Computed values

Task: estimate the r2SCAN+U result for NaCoAsCl6 in P312, no. 149.
Answer: energy separation to the next valence band of the same spin 0.09 eV

Task: estimate the DFT (r2SCAN) result for Cu3Zn2Ga8 in P2/m, no. 10.
Answer: unscreened plasma energy of the conduction electrons 6.82 eV, smallest principal Drude plasma energy ħω_p 6.25 eV, first (lowest) plasmon energy 14.15 eV, LSPR quality factor −ε′/ε″ (λ = 633 nm) 0.85, solar-weighted absorptance of an optically thick sample 20 % and light transmittance τv of a 10 nm layer 12 %

Task: estimate the DFT (r2SCAN) result for MnAlCr4S8 in F-43m, no. 216.
Answer: Mn 3d electron count per atom (filled states) 5.4, band center ε_3d − EF of occupied Mn states -3.71 eV, Al 3p electron count per atom (filled states) 1.6, Cr 3d electron count per atom (filled states) 4.7, band center ε_3d − EF of occupied Cr states -3.44 eV and S 3p electron count per atom (filled states) 4.8

Q: What does DFT (r2SCAN) give for Ca2C3 in Fdd2, no. 43 (remark: elastically unstable)?
A: The ρ is 2.40 g cm⁻³.

Q: What does DFT (r2SCAN) give for Ti5Ru6Al in Immm, no. 71?
A: The partial DOS of Ti 3d states at EF per eV and Ti atom is 0.20, the partial DOS of Ru 4d states at EF per eV and Ru atom is 0.11 and the partial DOS of Al 3p states at EF per eV and Al atom is 0.23.

Task: estimate the DFT (r2SCAN) result for RhAuZn6 in Fmmm, no. 69.
Answer: interband contribution to ε2 at 0.5 eV 80, interband contribution to ε2 at 0.75 eV 50, interband contribution to ε2 at 1 eV 40, interband contribution to ε2 at 1.25 eV 34, interband contribution to ε2 at 1.5 eV 25 and interband contribution to ε2 at 2 eV 19

Q: What does r2SCAN+rVV10 give for V3Se2S4 in P3m1, no. 156?
A: The calculated smallest direct band-gap energy Eg,dir is 0.05 eV.

Q: What does r2SCAN+U shifted to the HSE06 gap give for CsK2UF8 in I4/mmm?
A: The refractive index extrapolated to infinite wavelength is 1.51, the optical permittivity ε_opt is 2.27, the refractive index n (λ = 589 nm) is 1.52, the optical anisotropy Δn in the long-wavelength limit is 0.004, the birefringence (λ = 589 nm) is 0.005 and the Abbe number is 53.

Task: estimate the r2SCAN+U result for VB2O4 in C2/c, no. 15.
Answer: abs(CQ) for B 0.594 MHz and highest zero-field quadrupole resonance frequency of the B nuclei 0.320 MHz

Task: estimate the DFT (r2SCAN) result for ScPtAlSi in Cmc21, no. 36.
Answer: abs. cross section per particle volume (small sphere in water, 400–700 nm) 13 μm²/μm³ and abs. cross section per particle volume (small sphere in water, 700–1350 nm) 4.2 μm²/μm³

Task: estimate the DFT (r2SCAN) result for Sr4PtAu3 in Pmm2, no. 25.
Answer: ωp 3.81 eV, Fermi velocity vF (rms) 5.83 ×10⁵ m/s, ρ0 × λ 21.4 ×10⁻¹⁶ Ω m², lowest plasma frequency ωp 2.86 eV, plasma frequency along the direction where it is highest 4.72 eV and electrical resistivity times electron mean free path (ρ·λ) for transport along the best axis 14.5 ×10⁻¹⁶ Ω m²

Task: estimate the DFT (r2SCAN) result for Li8Sb2Te in Immm, no. 71.
Answer: closest Li–Li contact distance 2.70 Å, shortest Li–Sb distance 2.79 Å and shortest Li–Te distance 2.79 Å

Task: estimate the r2SCAN shifted to the HSE06 gap result for SrMnPoO6 in P312, no. 149.
Answer: direct absorption edge (α = 1 μm⁻¹) 3.27 eV, calculated absorption edge offset above Eg 0.17 eV, direct absorption edge (α = 10 μm⁻¹) 3.73 eV, direct absorption coefficient at 589 nm 0.00 per μm and ideal solar cell efficiency for a 0.5 μm thick absorber with direct absorption only 2.4 %

Task: estimate the DFT (r2SCAN) result for Sc4SeS3 in P63/mmc, no. 194.
Answer: Vzz at the Se nucleus 4.33 ×10²¹ V/m² and ηQ(Se) 0.00

Task: estimate the DFT (r2SCAN) result for PtAlSi in F-43m, no. 216.
Answer: reflectivity at 450 nm 23 %, reflectivity at 550 nm 34 %, reflectivity at 633 nm 77 % and reflectivity at 650 nm 80 %

Q: What does r2SCAN+rVV10 give for FrHPo in Amm2, no. 38?
A: The CIELAB lightness L* is 69, the CIELAB a* is 0.00, the b* (CIELAB color) is 7 and the CIELAB chroma is 7.

Q: What does DFT (r2SCAN) give for MgPd6Ag2 in P42/mnm, no. 136?
A: The abs. cross section per particle volume (small sphere in water, 400–700 nm) is 21 μm²/μm³ and the abs. cross section per particle volume (small sphere in water, 700–1350 nm) is 4.7 μm²/μm³.

Q: What does r2SCAN+rVV10 give for AgBiO2 in P21/m, no. 11?
A: The elastic constant C46 is -1.3 GPa.

Task: estimate the r2SCAN+U result for CsCdMoF6 in Imma, no. 74.
Answer: Vzz at the Mo nucleus 5.85 ×10²¹ V/m², ηQ(Mo) 0.26, abs(CQ) for Mo 3.11 MHz and highest zero-field quadrupole resonance frequency of the Mo nuclei 0.922 MHz

Task: estimate the DFT (r2SCAN) result for Sc2AgAl2 in C2/m, no. 12.
Answer: formation enthalpy -0.38 eV/atom

Q: What does DFT (r2SCAN) give for Y3Sc5 in Pmm2 (remark: metallic, and in good metals electrons carry most of the heat)?
A: The Pugh ratio (K/G) is 1.59, the longitudinal elastic wave velocity (vl) is 4.95 km/s, the transverse sound velocity is 2.89 km/s, the average sound speed v_avg is 3.21 km/s, the θD is 314 K and the minimum lattice thermal conductivity is 0.65 W/m-K.

Task: estimate the r2SCAN+SOC result for TlPO2F2 in Cmcm, no. 63.
Answer: SOC-corrected r2SCAN band gap 4.27 eV

Task: estimate the DFT (r2SCAN) result for Ag2MnGeS4 in I-4, no. 82.
Answer: ΔE_hull 0.0 meV/atom, cohesion energy 3.60 eV/atom and ρ 4.43 g cm⁻³

Q: What does DFT (r2SCAN) give for Ba2Ga5Ge3 in Ibam, no. 72?
A: The shortest Ga–Ge distance is 2.60 Å, the closest Ga–Ga contact distance is 2.66 Å and the shortest Ba–Ga distance is 3.46 Å.

Q: What does DFT (r2SCAN) give for ZrAgAu6 in C2/m, no. 12?
A: The formation enthalpy is -0.28 eV/atom.

Q: What does r2SCAN shifted to the HSE06 gap give for K2AgF3 in Immm, no. 71?
A: The direct absorption edge (α = 1 μm⁻¹) is 5.06 eV, the calculated absorption edge offset above Eg is 0.92 eV, the direct absorption edge (α = 10 μm⁻¹) is 7.07 eV, the direct absorption coefficient at 589 nm is 0.00 per μm and the ideal solar cell efficiency for a 0.5 μm thick absorber with direct absorption only is 0.0 %.

Q: What does DFT (r2SCAN) give for Na2TiTe3O12 in C2/m?
A: The average net Bader charge per Na atom is 0.92 e, the average net Bader charge per Ti atom is 2.41 e, the average net Bader charge per Te atom is 3.52 e and the average net Bader charge per O atom is -1.23 e.

Q: What does DFT (r2SCAN) give for TaMn5Al4 in P4/mmm?
A: The Vzz at the Ta nucleus is -10.5 ×10²¹ V/m², the ηQ(Ta) is 0.00, the abs(CQ) for Ta is 803 MHz and the highest zero-field quadrupole resonance frequency of the Ta nuclei is 172 MHz.

Q: What does DFT (r2SCAN) give for La5ZnGa4 in P4/mmm?
A: The average net Bader charge per La atom is 1.20 e, the average net Bader charge per Zn atom is -1.06 e and the average net Bader charge per Ga atom is -1.23 e.

Q: What does DFT (r2SCAN) give for Sc12Fe6In in Im-3, no. 204?
A: The In 5p electron count per atom (filled states) is 3.1 and the band center ε_5p − EF of occupied In states is -1.81 eV.

Q: What does DFT (r2SCAN) give for Hf3NiIr2ZnAl2 in Amm2, no. 38?
A: The unscreened plasma energy of the conduction electrons is 3.38 eV, the smallest principal Drude plasma energy ħω_p is 2.04 eV, the first (lowest) plasmon energy is 17.91 eV, the solar-weighted absorptance of an optically thick sample is 44 %, the light transmittance τv of a 10 nm layer is 23 % and the hyperbolic bandwidth is 0.00 eV.

Task: estimate the DFT (r2SCAN) result for InTi3S6 in R-3, no. 148.
Answer: CIELAB lightness L* 64, CIELAB a* 2, b* (CIELAB color) 15 and CIELAB chroma 15